First-principles data

PBEsol run on UFeAs2 (space group P4/nmm), (100) surface, 5.9 Å film (remark: doubtful) finished: magnetic moment per atom = 0.31 μ_B/atom
HISS run on FePd2Cu, thin (100)-oriented layer, thickness ≈ 8 Å, indexed as {110} in the underlying tetragonal cell, Zn substituted for the outermost Cu (remark: doubtful: the cells may be in different spin or electronic states, so their differences needn't come from the stated change) finished: magnetic moment per atom = 0.97 μ_B/atom